Computed values

Ga2MgN4Si in Pmm2 / LDA / calculated energy band gap 1.7 eV
SrCaIn2Sn8 in C2/m / optB88-vdW / density of states N(E) averaged over approximately EF ± 0.4 eV 0.442 states/eV per atom
AsGa2In2P2Sb in P2 / rVV10 (remark: doubtful: it includes the strain energy of another functional's geometry) / formation enthalpy -0.2 eV/atom
SSeY2 in R3m / GAM / mean atomic volume 23 Å³/atom
GeHf2O8Si in I-4m2 / rVV10 / mean atomic volume 12 Å³/atom
SrAg2Ga in R-3m / HSE06 / formation enthalpy -0.3 eV/atom
nickel silver silicide NiAg2Si in I4/mmm / HSE06 (remark: without LO-TO splitting) / highest Γ-point phonon frequency 221 cm-1
Ti4N5 in I4/m / PBEsol (remark: without LO-TO splitting) / highest Γ-point phonon frequency 635 cm-1
AsCa2ClMg2Se2 in Imm2 / PET-OMAD-S (machine-learned potential) / formation enthalpy -1.5 eV/atom
cesium lithium cadmium oxide CsLiCdO2 in C2/m / MACE-MPA-0 (machine-learned potential) / mean atomic volume 18 Å³/atom
zinc bismuth fluoride ZnBi2F8 in C2/m / WC / formation enthalpy -2.5 eV/atom
TaMn4Pt intermetallic in F-43m / PET-OMat-S (machine-learned potential) / formation enthalpy -0.2 eV/atom
CHf3N3Zr in Pm-3m / SevenNet-l3i5 (machine-learned potential) (remark: without LO-TO splitting) / highest Γ-point phonon frequency 539 cm-1
Al3As3InSb in P3m1, (10-10) biaxial strain, ε = -3% / PET-OMat-S (machine-learned potential) / mean atomic volume 26 Å³/atom
Cd4ZnSeTe4 in R3m / PBEsol / formation enthalpy -0.4 eV/atom
V5Mo2 intermetallic in I4/mmm / HSE06 / density of states N(E) averaged over approximately EF ± 0.2 eV 0.913 states/eV per atom
CrRh2Sn intermetallic in I4/mmm / revTPSS / calculated energy band gap 0.0 eV
TiTa4 intermetallic in R-3m, (0001) biaxial strain, ε = -1.2% / r2SCAN (remark: without LO-TO splitting) / highest Γ-point phonon frequency 192 cm-1
lanthanum cadmium silicide La2CdSi2 in Immm / PBEsol / aggregate compressional wave velocity VP 4.296 km/s / vt (polycrystal) 2.370 km/s / Debye characteristic temperature from elastic data 273.2 K
Cd2SeTe3Zn2 in P-4m2 / LDA (remark: without LO-TO splitting) / highest Γ-point phonon frequency 199 cm-1
As2Ga6P3Sb in P-4m2 / PBEsol / elastic constant C13 51.41 GPa / elastic constant C33 114.9 GPa / elastic constant C44 54.96 GPa / Poisson's ratio (Voigt–Reuss–Hill average) 0.245 / Vickers hardness predicted by an empirical model 6.725 GPa / aggregate compressional wave velocity VP 5.203 km/s
Co4Pd5 intermetallic in I4/mmm / r2SCAN (remark: without LO-TO splitting) / highest Γ-point phonon frequency 232 cm-1
InGaAl3As5 in Imm2 / r2SCAN / formation enthalpy -0.5 eV/atom
nickel palladium oxide NiPd2O4 in Cmmm / HSE06 (remark: doubtful: it relaxed to a cell whose proportions differ from the given one's by over 8%) / calculated energy band gap 0.0 eV
CdF4N4Zn in C2/m / LDA / average electron effective mass 0.81 m_e
SSeTe2Zn4 in I-42m / r2SCAN / formation enthalpy -0.7 eV/atom
beryllium selenide BeSe in P42/mnm, under uniaxial strain of +2% in the [001] direction / PBEsol / calculated lowest direct bandgap 2.986 eV; vs experimental value: unstrained BeSe (zincblende, F-43m): smallest direct gap = 5.5 eV (direct gap at zone centre)
copper lanthanum nitride CuLa2N2 in I4/mmm / r2SCAN / theoretical density 7.054 g/cc / mean nearest-neighbour distance 2.080 angstrom / lattice parameter a 3.786 angstrom / unit-cell edge length c 12.13 angstrom / average distance from the Cu site to its 2 nearest neighbors 1.880 angstrom
CaCu2Al intermetallic in R-3m / r2SCAN / resistivity–mean free path product in the basal plane 8.329 10⁻¹⁶ Ω m² / ρ0 × λ (∥ c) 26.14 10⁻¹⁶ Ω m²
Hg5Se3Te2 in R3m / r2SCAN / formation enthalpy -0.2 eV/atom
Hg4S3Se in I4/mmm / HSE06 / density of states N(E) averaged over approximately EF ± 0.2 eV 0.347 states/eV per atom
Ag2KPSe4 in I-42m / HSEsol / calculated lowest direct bandgap 1.839 eV